DFT results

We ran r²SCAN+rVV10 on a-Zn₀.₄₂Sn₀.₂₇Ge₀.₁₈Al₀.₁₃O₁.₅₁₅ (remark: a learned potential made the glass) and found that its density is 5.46 g/cm^3.
We ran r²SCAN+rVV10 on a-As–Te–Se (50 at.% As, 40 at.% Te and 10 at.% Se) (remark: a learned potential made the glass) and found that its density is 5.240 g/cm^3, its modulus of elasticity in tension is 20.952 GPa, its mean coordination number is 2.543, its average bond distance is 2.593 Å and its E_form is 0.093 eV/atom.